* β-Si3N4 (P6_3/m), H at an interstitial site (H(i)): DFT (r2SCAN) (-/+) level relative to the valence band maximum 2.68 eV
* AgVP2Se6 (P1), (001) surface, terminated by Se over 2 Se, from the bulk band edges: r2SCAN+rVV10 CBM depth below vacuum 5.03 eV